First-principles data

When an isolated neutral Rh–La atom pair (lowest electronic state found) is calculated with scalar-relativistic r2SCAN, the HOMO energy at 1.4 Å is -3.13 eV, the HOMO energy at 1.5 Å is -3.14 eV, the HOMO energy at 1.6 Å is -3.17 eV, the HOMO energy at 1.8 Å is -3.31 eV and the HOMO energy at 2 Å is -3.48 eV. We ran HSE06 on r2SCAN+rVV10 geometries on layered hexagonal phase of AlN containing zinc at 6.25% and tungsten at 2.08% of the cation sites, constrained to stay flat (stress-free, one quasi-random Al44Zn3WN48 cell) (remark: not checked against measurements) and found that its energy difference from the wurtzite phase, E − E_wurtzite is 203.7 meV per formula unit. When the reaction Hf(NMe2)3* → Hf(NMe2)2* + NMe2* (further dissociation; following Hf(NMe2)4 → Hf(NMe2)3* + NMe2*; the grafted Hf is bonded to two O of the surface) on bare amorphous InGaZnO4 (1.16 nm² cell) is calculated with r2SCAN+rVV10 (remark: not checked against measurements; one patch of a glass that a learned potential made; the initial surface has a lower form), the ΔE_rxn, product at the best site found is -1.15 eV. We ran r2SCAN+rVV10 on In/Ta co-doped tetragonal ZrO2 (P42/nmc) with 3.12% In and 3.12% Ta on the cation sites (stress-free, one quasi-random Zr30InTaO64 cell) (remark: not checked against measurements) and found that its bulk modulus (Voigt–Reuss–Hill average) is 188 GPa and its arithmetic mean of the Voigt and Reuss shear moduli is 57 GPa. When gaseous YH3 (name: yttrium trihydride) is calculated with ωB97X-D3(BJ), the net Hirshfeld charge on the Y atom is 0.82 e and the Hirshfeld atomic charge of each H is -0.27 e. We ran rev-vdW-DF2 on the CoSi2(110) surface reaction SiHN(C(CH3)(NCH(CH3)2))(CH(CH3)2) → SiN(C(CH3)(NCH(CH3)2))(CH(CH3)2) + H (Co/Si termination, all species adsorbed) (remark: this method missed its lab check; the saddle has no imaginary mode on a rigid slab; the surface itself rearranges) and found that its E_a from the adsorbed reactant is 0.63 eV. We ran scalar-relativistic ωB97M-V on an isolated neutral S–Mn atom pair (lowest electronic state found, head-on collision, by centre-of-mass energy) (remark: not checked against measurements) and found that its classical turning point at 1000 eV is 0.4657 Å and its classical turning point at 3000 eV is 0.3083 Å. We ran r2SCAN+rVV10 on an O interstitial defect (O_i) in cristobalite-like germanium diselenide (space group I-42d, No. 122) (remark: the guest may have taken a host atom's site) and found that its minimum O–Ge interatomic distance in charge state 0 is 1.82 Å. When a single Mo adatom on Mo(110) with Sb in a quarter of its top layer is calculated with PBEsol (remark: the same calculation in r2SCAN+rVV10 missed its lab check on metal adatoms; the added element's arrangement is assumed), the adatom adsorption energy, E_ads = E(slab+atom) − E(slab) − E(atom) is -4.886 eV. We ran CCSD(T)//ωB97X-D3(BJ) on the gas-phase dissociative electron attachment e⁻ + TeHMe → TeMe + H⁻ (remark: not checked against measurements) and found that its thermochemical threshold at 0 K is 1.96 eV. When an O atom (bonded to 1 In and 2 Zn; 3.90 Å from the defect) at interstitial H (charge +1; as a hydroxyl; nearest metals In at 2.5 Å, In at 2.7 Å, In at 2.7 Å, Zn at 2.8 Å and Zn at 2.9 Å) in a-In-Zn-O (cation ratio In:Zn = 1:1) is calculated with LAK on r2SCAN geometries (remark: such values missed their lab check; a learned potential made the glass; includes a lasting rearrangement of the glass; the sign means little, as η is near 1), the ¹⁷O quadrupole coupling C_Q (eQV_zz/h) is 2.70 MHz. When tricarbonyl(cycloheptatriene)molybdenum adsorbed on a full inhibitor layer of aniline (bound by aniline → C6H6N* + ½ H2; 2.0 per nm²) on bare tungsten(110) (1.48 nm² cell) is calculated with transition-state theory on r2SCAN+rVV10 (remark: not checked against measurements; with estimated vibrations), the Arrhenius activation energy of molecular desorption at 250 °C is 1.45 eV, the log10 of the frequency factor for molecular desorption in s⁻¹ at 250 °C is 21.6, the log10[k_des,mol (s⁻¹)] at 150 °C is 4.3, the log10[k_des,mol (s⁻¹)] at 250 °C is 7.6 and the log10[k_des,mol (s⁻¹)] at 350 °C is 9.9. When a neutral Al atom on Ga's site in H-covered GaN(000-1) (H on three top atoms in four, 1.05 nm² cell) is calculated with r2SCAN+rVV10, the Bader charge of the Al atom (in the second atomic layer) is 2.50 e, the Bader charge of the Al atom (in the fourth atomic layer) is 2.50 e and the Bader charge of the Al atom (in the sixth atomic layer) is 2.50 e. We ran rev-vdW-DF2//r2SCAN+rVV10 on the reaction C3H9OSi* + H* → C3H10OSi at a full inhibitor layer of chlorotrimethylsilane (bound by SiMe3Cl + H* → SiC3H9* + HCl; 2.5 per nm²) on amorphous HfO2 with 6.7 OH per nm² (1.19 nm² cell) (remark: r2SCAN+rVV10 missed its lab check on layers' densities and losses; one patch of a glass that a learned potential made) and found that its activation energy barrier is 0.73 eV, its reaction energy with products adsorbed is 0.72 eV, its reaction energy including product desorption is 2.01 eV and its by-product desorption energy is 1.30 eV. We ran LDA on monoclinic (P21/c) Hf0.5Zr0.5O2 with Zn on 3.12% of the cation sites and compensating vacancies on 1.56% of the O sites (stress-free, one quasi-random Zr16Hf15ZnO63 cell) (remark: not checked against measurements) and found that its energy relative to the polar orthorhombic Pca2_1 phase is -42.3 meV per formula unit. We ran LDA on r2SCAN+rVV10 geometries on a freestanding (011)-oriented Hf0.5Zr0.5O2 thin film 8 cation layers thick, cut from the ferroelectric orthorhombic Pca2_1 phase (polar axis c, Hf and Zr in alternate planes, at +3% biaxial strain, bare, faces named by its polarization as cut) (remark: not checked against measurements; the film left that phase as it relaxed, and what it became depends on the search) and found that its (E_slab − N·E_bulk)/(2A), with E_bulk at the same strain as the slab is 1.508 J m⁻², its E_rel (ref. bulk m-phase, P21/c, at zero strain) is 615.3 meV per cation and its electron potential energy in vacuum outside the positive polar surface minus that outside the negative one is 0.00 eV. We ran ωB97M-V/C-PCM//B3LYP-D4 with no outer waters and a literature proton hydration energy on the deprotonation of aqueous [MoO2(H3SiO4)(OH)(H2O)2] to give [MoO3(H3SiO4)]⁻, 2 H2O and H⁺ (ligand, in any protonation state: silicate) (remark: the same calculation in ωB97M-V/SMD missed its lab check) and found that its pKa value at 25 °C is -1.4. When the reaction Al (adatom) + Si (top layer) → Al (top layer) + Si (adatom) (incorporation of an adatom) on clean strained Si(001)-(2×1), ε_∥ = −3.0% (2.22 nm² cell) is calculated with HSE06-D3(BJ)//r2SCAN+rVV10 (remark: not checked against measurements; includes a rearrangement of the surface), the incorporation energy (negative if favourable) is 0.00 eV. We ran r2SCAN+rVV10 on rescaled r2SCAN geometries on a Cl interstitial defect (Cl_i) in cubic TaC (tantalum monocarbide) (space group Fm-3m, No. 225) (most stable site, Cl takes a site of C and pushes that atom out, Cl next to 6 C and 6 Ta, host C displaced off the lattice sites, Cl taken from HCl with release of H2) (remark: not checked against measurements; the small cell strains the interstitial, raising its energy) and found that its E_sol (no ZPE) is 8.97 eV and its energy of solution corrected for zero-point vibrations using r2SCAN frequencies is 8.98 eV. When SiMe3(OH) adsorbed on bare RuAl(110) (coverage 1.00 per nm², intact) is calculated with rev-vdW-DF2 (remark: the same calculation in r2SCAN+rVV10 missed its lab check), the E_ad (negative values indicate attraction to the surface) is -0.89 eV. We ran ωB97X-D3(BJ) on the addition OsO4(g) + NH3(g) → OsO2(NH2O)(OH)(g) and found that its H–N distance in the product (broken bond) is 3.53 Å, its H–N Mayer bond order in the product (broken bond) is 0.00, its length of the newly formed H–O bond in the product is 0.97 Å, its MBO(H–O) for the new bond in the product is 0.95, its length of the newly formed N–O bond in the product is 1.42 Å and its MBO(N–O) for the new bond in the product is 0.98. When the reaction chd* → cyclo[CH2CHCHCHCHCH]* + H* on Ru/Si-terminated CsCl-type RuSi(110) (chd: 1,3-cyclohexadiene) is calculated with harmonic transition-state theory on RPBE//rev-vdW-DF2, the log10 of the forward rate constant in s⁻¹ at 200 °C is 4.8, the log10 of the forward rate constant in s⁻¹ at 300 °C is 6.3, the log10 of the forward rate constant in s⁻¹ at 400 °C is 7.3, the log10 of the reverse rate coefficient in s⁻¹ per surface site at 300 °C, for unit coverages of the reacting species is 8.2 and the log10 of the reactive uptake coefficient per gas-surface collision at T = 300 °C is -12.1. When the fourth transition state in the aqueous cleavage of the Si-Sn bond of SiH3-SnH3 (a cluster model of SiGeSn) by HF2⁻ (3 further explicit waters, etchant at 1 mol/L, associative path; at this point: H transfer) is calculated with B3LYP-D4/C-PCM, the Si–Sn distance to the leaving group is 4.397 Å and the imaginary frequency (absolute value) is 1306 cm^-1. We ran a collision-limit estimate on PBE0-D3(BJ) on the gas-phase reaction SnF4(SMe2) → SnF4 + Me2S (remark: not checked against measurements) and found that its log10 k_∞ (s⁻¹), upper bound, 200 °C is 7.0, its log10 k_∞ (s⁻¹), upper bound, 300 °C is 8.9 and its log10 k_∞ (s⁻¹), upper bound, 400 °C is 10.2. When the gas-phase reaction AlMe2(OSiMe3) → AlMe2 + OSiMe3 is calculated with ωB97M-V//PBE0-D3(BJ) (remark: not checked against measurements), the bond strength as the dissociation enthalpy at T = 298 K is 574.5 kJ/mol, the reaction Gibbs energy, Δ_rG, at T = 298 K and p = 1 bar is 525 kJ/mol, the reaction Gibbs energy, Δ_rG, at T = 500 K and p = 1 bar is 488 kJ/mol and the reaction Gibbs energy, Δ_rG, at T = 700 K and p = 1 bar is 451 kJ/mol. When aqueous [Ba(C2H4NO2)(H2O)8]⁺ (distorted tricapped trigonal prismatic, singlet, ligand bound by 1 carboxyl O; ligand, in any protonation state: glycinate) is calculated with ωB97M-V/SMD//B3LYP-D4 with no outer waters, the highest occupied molecular orbital (HOMO) energy is -9.782 eV, the LUMO eigenvalue (state may have diffuse character) is 0.278 eV, the solvation energy from a continuum solvent model is -351.7 kJ/mol and the total dipole moment (COM origin) is 16.23 D. When the gas-phase dissociative ionization e⁻ + GeCp2 → GeCp + Cp⁺ + 2 e⁻ is calculated with ωB97M-V//ωB97X-D3(BJ) (remark: not checked against measurements), the thermochemical threshold at 0 K is 11.08 eV. We ran LC-ωPBE-D3(BJ)/SMD//B3LYP-D4 with no outer waters on the reaction [Cu(H2O)4]⁺ + C4H5NO4²⁻ ⇌ [Cu(C4H5NO4)(H2O)]⁻ + 3 H2O in aqueous solution (ligand, in any protonation state: iminodiacetate) (remark: the same calculation in ωB97M-V/SMD missed its lab check; the method's mean absolute error on like measurements is 8.8 log units) and found that its log10 K_assoc at T = 25 °C is 13.2. We ran ωB97M(2)//PBE0-D3(BJ) on the gas-phase reaction [WOF4]2 → 2 WOF4 (remark: not checked against measurements) and found that its ΔH_diss at 298 K is 70.3 kJ/mol. When HfCl4 adsorbed on a full inhibitor layer of trimethoxy(phenyl)silane (bound by SiPh(OMe)3 + H* → SiC8H11O2* + CH4O; 2.1 per nm²) on non-crystalline SiO2 with 4.1 surface OH groups per square nanometer (1.45 nm² cell) is calculated with transition-state theory on HSE06-D3(BJ)//r2SCAN+rVV10 (remark: not checked against measurements; one patch of a glass that a learned potential made; the slab has a lower form; with estimated vibrations), the Arrhenius activation energy of molecular desorption at 250 °C is 1.41 eV, the log10[k_des,mol (s⁻¹)] at 150 °C is 1.9, the log10[k_des,mol (s⁻¹)] at 250 °C is 5.2 and the log10[k_des,mol (s⁻¹)] at 350 °C is 7.3. We ran rev-vdW-DF2//r2SCAN+rVV10 on the reaction Mo(C6H6)2 → Mo(C6H6)* + C6H6 at a full inhibitor layer of (dimethylamino)trimethylsilane (bound by SiMe3(NMe2) + H* → SiC3H9* + C2H7N; 2.7 per nm²), less one molecule per cell, on non-crystalline Al2O3 with 7.2 surface OH groups per square nanometer (1.11 nm² cell) (remark: not checked against measurements; a structure isn't fully relaxed; from a constrained structure, not a true saddle; one patch of a glass that a learned potential made; the slab has a lower form; the true top may be higher) and found that its apparent activation energy relative to the separated reactants is 0.66 eV and its transition-state destabilization by the inhibitor (positive if raised), inhibited minus uninhibited surface at their respective best sites is -0.41 eV. We ran r2SCAN on r2SCAN+rVV10 geometries on a Cl atom (bonded to 3 Ru of the surface) of reacted SnCl4 (split into Cl3Sn (on O and Ru) and Cl (on Ru)) on 0.25 ML O(hcp)/Ru(0001)-(2×2) (coverage 0.99 per nm²) (remark: other products may be lower) and found that its initial-state Bader charge of Cl (no core hole) is -0.42 e, its Q_Bader of Cl (final state, incl. core-hole charge) is 0.00 e and its core-hole-induced increase in the adsorbate's Bader electron count (overestimates CT) is 0.63.